- Au3TaTe4 (P-43m): PBEsol birefringence (extraordinary less ordinary index) 0.000
- cubic NaLi₂As (Fm-3m), lattice fixed to that of NaLi₂Sb: PBEsol birefringence (extraordinary less ordinary index) 0.000
- tetragonal Al₅P₂AsN₂ (I-4m2), under 3 GPa: LDA (remark: doubtful) birefringence (extraordinary less ordinary index) 0.096
- InSc3O6 (R-3): PBEsol birefringence (extraordinary less ordinary index) -0.131
- tetragonal CsScO₂ (P4/nmm): PBEsol birefringence (extraordinary less ordinary index) 0.026
- tetragonal TaNO (I4₁md), (001) in-plane biaxial strain of -1.5%: PBEsol (remark: doubtful: two programs disagree under PBEsol) birefringence (extraordinary less ordinary index) -0.091
- tetragonal Mg₆ZnO₇ (I4/mmm): PBEsol birefringence (extraordinary less ordinary index) -0.019
- tetragonal cadmium gallate (P-42m): r2SCAN (remark: doubtful: two programs disagree under PBEsol) birefringence (extraordinary less ordinary index) -0.006
- spinel cadmium indate (Fd-3m): PBEsol birefringence (extraordinary less ordinary index) 0.000
- hexagonal CsAcO₂ (P6₃/mmc): PBEsol (remark: doubtful: two programs disagree under PBEsol) birefringence (extraordinary less ordinary index) -0.064
- Cs2PbF6 (P-3m1), at 3 GPa: PBEsol (remark: doubtful) birefringence (extraordinary less ordinary index) -0.026
- trigonal SnSi₅C₆ (P3m1): PBEsol birefringence (extraordinary less ordinary index) 0.087
- hexagonal LuCuO₂ (P6₃/mmc): PBEsol birefringence (extraordinary less ordinary index) -0.155
- hexagonal ordered Na₀.₅Li₀.₅O (P6₃/mmc): PBEsol (remark: doubtful: two programs disagree under PBEsol) birefringence (extraordinary less ordinary index) 0.121
- trigonal KInMo₂O₈ (P-3m1): PBEsol (remark: doubtful: two programs disagree under PBEsol) birefringence (extraordinary less ordinary index) -0.067
- trigonal K₃InNb₂O₈ (P-3m1): r2SCAN (remark: doubtful) birefringence (extraordinary less ordinary index) 0.035
- rhombohedral ordered AlP₀.₆As₀.₄ (R3m): PBEsol birefringence (extraordinary less ordinary index) 0.000
- rhombohedral MgAgCl₃ (R-3), (0001) biaxial strain, ε∥ = +4.5%, ε⊥ = 0: r2SCAN (remark: doubtful: two programs disagree under PBEsol) birefringence (extraordinary less ordinary index) -0.111
- rhombohedral MgBe₂Zn₂S₅ (R3m): PBEsol birefringence (extraordinary less ordinary index) 0.001
- tetragonal lithium thioantimonate (I-42m): PBEsol (remark: doubtful: two programs disagree under PBEsol) birefringence (extraordinary less ordinary index) 0.095
- hexagonal ordered MgTe₀.₂₅Se₀.₇₅ (P6₃mc): PBEsol birefringence (extraordinary less ordinary index) 0.040
- tetragonal ordered Mg₀.₄Cd₀.₂Zn₀.₄Se (I-4m2): r2SCAN (remark: doubtful: two programs disagree under PBEsol) birefringence (extraordinary less ordinary index) -0.022
- hexagonal sodium indate (P6₃/mmc): PBEsol (remark: doubtful: two programs disagree under PBEsol) birefringence (extraordinary less ordinary index) -0.248
- cubic Ba₂AgAs (Fm-3m): HLE16 birefringence (extraordinary less ordinary index) 0.000
- cubic MgTiIrGa (F-43m): BLYP birefringence (extraordinary less ordinary index) 0.000
- cubic YIn₃N₄ (P-43m): LDA birefringence (extraordinary less ordinary index) 0.000
- cubic Cd₄In₆O₁₂Te (I-43m): PBEsol birefringence (extraordinary less ordinary index) 0.000
- rhombohedral ordered Sc₀.₅In₀.₂₅Al₀.₂₅N (R3m): PBEsol (remark: doubtful: two programs disagree under PBEsol) birefringence (extraordinary less ordinary index) -0.040
- Al6AsN5 (P31m): PBEsol birefringence (extraordinary less ordinary index) 0.092
- rhombohedral CaAl₂TiO₆ (R-3): PBEsol birefringence (extraordinary less ordinary index) -0.238
- tetragonal LiLa₂CuO₂Se₂ (P-4m2), lattice fixed to that of LiLa₂CuO₂S₂: PBEsol (remark: doubtful: two programs disagree under PBEsol) birefringence (extraordinary less ordinary index) -0.143
- HgMg3Te4 (P-43m): LDA birefringence (extraordinary less ordinary index) 0.000